DFT results

Q: What does PBE give for Nb2CSi (No. 59)?
A: The density of states within about 0.2 eV of the Fermi energy is 0.596 states/eV per atom.

Q: What does PBE give for SrAsFeCrO6 (No. 146)?
A: The atomic volume is 13 A^3/atom.

Task: estimate the PBEsol result for SrBeTiPb2 intermetallic (No. 129).
Answer: density of states within about 0.2 eV of the Fermi energy 0.636 states/eV per atom, spin polarization P close to the Fermi level -13.33 % and largest local magnetic moment (spin contribution) 0.869 μ_B

Task: estimate the PBEsol result for yttrium indium carbide (Y3InC) (No. 221) ((110) in-plane biaxial strain of +1.2%).
Answer: minimum optical phonon frequency ω_min at the Γ point (imaginary modes negative) 92.41 cm⁻¹